- Sr4TcO6 (space group R-3c, No. 167): r²SCAN largest atom-resolved magnetic moment 1.68 Bohr magnetons, magnetic polarization J 0.00 T, min(E_non-FM) − E_FM -15 meV per magnetic atom